At the r²SCAN level, the recoil ejection of Cl from the surface of reconstructed amorphous SiO2 with free OH, plus 0.7 HCl per nm² (kick along the outward normal to the Cl atom, which has 1 Cl-Si bond to the surface and lies 0.33 Å below the highest atom, 1.45 nm² cell at 0 K) (remark: a learned potential made the glass) shows a length of its Cl-Si bond to the surface (before the kick) of 2.02 Å, a Bader charge of the kicked Cl (before the kick) of -0.75 e and a mean Bader charge of the Si bonded to it (before the kick) of 3.15 e.